Simulation summary

compound	system	theory	remark	Bader charge of the reacting Ti atom at the transition state [e]	Bader charge of the reacting N atom at the transition state [e]	Bader charge of the reacting C atom at the transition state [e]	Bader charge of the reacting H atom at the transition state [e]
clean TiN (100) facet	reaction HfCp(NMe2)3 → C11H22HfN3* + H* (by C-H scission, with the H going to the surface's N; HfCp(NMe2)3 = (cyclopentadienyl)tris(dimethylamido)hafnium), supercell area of 1.16 nm²	r2SCAN+rVV10	crowded by its periodic images	1.87	-1.72	-0.07	0.36